Simulation summary

With MEAM (force field), we obtain for the Pd-Cu compound PdCu$_4$ (C2/m) a lowest ω$_{opt}$(Γ) (< 0 if imaginary) of 153.9 cm^-1.
As measured, Al2O3 (phase not stated) has a mean surface energy of 0.905 J/m² (polycrystal). Calculations on the (100) face of theta-Al$_2$O$_3$ (22.9 Å thick film) with DFT (r2SCAN) yield a γ$_{surf}$ of 0.81 J m-2.
Calculations on the (100) face of indium gallium nitride (InGaN$_2$) (Pmc2$_1$) (8.3 Å thick film) with BEEF-vdW yield an electron affinity χ of 4.92 eV.
With DFT (PBEsol), we obtain for the Va$_\text{Cu}^{×}$ defect (12-fold site) in copper germanide (Cu$_2$Ge) (P4/nmm) (24-atom supercell, Cu-rich conditions) a formation energy of 0.75 eV.